{"compound": "F diffusion along the (10-11)[1-210] symmetric tilt grain boundary in hcp Ru", "method": "DFT-PBEsol", "remark": "the same calculation in r2SCAN missed its lab check", "migration energy of the F–vacancy pair on Ru sites along [1-210] [eV]": 2.65, "migration energy of the F–vacancy pair on Ru sites along [10-1-2] [eV]": 3.29, "F_i migration barrier, [1-210] direction [eV]": 0.48, "F_i migration barrier, [10-1-2] direction [eV]": 1.76}